DFT results

I2 Se1 Sn2 (space group R-3m) by r²SCAN+rVV10 -> E_form -0.48 eV/atom